Calculated properties

According to HSEsol, neutral Sc_La (site 2 of 2) in ScY12La3 (P4/mmm) (supercell of 32 atoms) has a density of electronic states g(E) within roughly 0.4 eV on either side of the Fermi level of 1.392 states/eV per atom.

According to rev-vdW-DF2, a (001) film of LaPdIn2 (about 11 Å thick, with Cd for the outermost In) (remark: doubtful) has a density of electronic states g(E) within roughly 0.2 eV on either side of the Fermi level of 0.667 states/eV per atom.

According to HSE06, MnAsSe2S2 (P-1) has a net spin moment of 0.4 μB per atom.

At the PBEsol+DMFT level, the (1 1 0) facet of Fe2Sc3Mg (P4/mmm) (6.6 Å slab) shows a largest local d moment surviving at long times in the paramagnet of 1.330 μ_B, a highest instantaneous on-site magnetic moment of the d electrons of 2.080 μ_B and a m*/m_band of 2.123.

According to HSE06, Cu2ZnTiS4 (Pmn21) has an enthalpy of formation of -0.9 eV per atom.

According to LDA, ScSnGe2 (Cmcm) has a density of electronic states g(E) within roughly 0.4 eV on either side of the Fermi level of 0.512 states/eV per atom.

At the PET-MAD-S 1.6 (machine-learned potential) level, La2Cu2GeSn (P-6m2) shows a lowest zone-center optical phonon frequency (negative if imaginary) of 54.45 cm-1.

According to r²SCAN, neutral H_i in RuSc4Mg3 (P4/mmm) (supercell of 32 atoms) has a largest displacement magnitude among host-lattice atoms of 0.072 Å.

At the SevenNet-0 (machine-learned potential) level, the (10-10) facet of NiHfGe (P6_3mc) (7.0 Å slab) shows a surface energy γ of 1.8 J/m².

At the r2SCAN+D3(BJ)-ATM level, neutral H_i in InCu6Si (Pmm2) (relative to the pure elements, supercell of 32 atoms) shows an energy of formation of 0.8 eV.

At the SOGGA level, As_Se in PdSiS2Se (C2/m) (1/6 substitution) shows a net μ_spin per cell of 0.999 μ_B and a maximum atom-resolved spin moment of 0.181 μ_B.

According to PBEsol, Pd_Ni in AgNiCo2 (P4/mmm) (1/8 substitution) has a substitution energy of -0.1 eV.